[LAK on r2SCAN geometries] low-density non-crystalline InGaZnO4 (mass density 4.75 g/cm³), O atom (bonded to 2 In and 1 Ga; 2.79 Å from the defect) at an O vacancy (charge 0; the missing O was bonded to 3 In and 1 Ga; nearest metals In at 2.0 Å, Ga at 2.0 Å, In at 2.2 Å, In at 2.5 Å and Zn at 3.5 Å) (remark: such values missed their lab check; a learned potential made the glass; the sign means little, as η is near 1): oxygen-17 quadrupolar coupling C_Q = 3.20 MHz